{"formula": "CsNa2PSe4", "sg": "I-42m, #121", "xc": "r2SCAN", "bulk elastic modulus [GPa]": 21}
{"formula": "Nb5S2", "sg": "I4/mmm, #139", "xc": "rVV10", "bulk elastic modulus [GPa]": 95}
{"formula": "LaCuN3", "sg": "R-3m", "xc": "MACE-MPA-0 (machine-learned potential)", "bulk elastic modulus [GPa]": 157}
{"formula": "ScInS2", "sg": "P-3m1, #164", "xc": "r2SCAN", "bulk elastic modulus [GPa]": 52}
{"formula": "KLaSiSe2S2", "sg": "P21", "xc": "MACE-MPA-0 (machine-learned potential)", "bulk elastic modulus [GPa]": 19}
{"formula": "In2Ge2O7", "sg": "C2/m, #12", "case": "at 9 GPa", "xc": "PBEsol", "bulk elastic modulus [GPa]": 158}
{"formula": "ZnPo", "sg": "P63mc", "xc": "LDA", "bulk elastic modulus [GPa]": 46}
{"formula": "Cd7BeSeTe7", "sg": "R3m", "xc": "SevenNet-0 (machine-learned potential)", "bulk elastic modulus [GPa]": 35}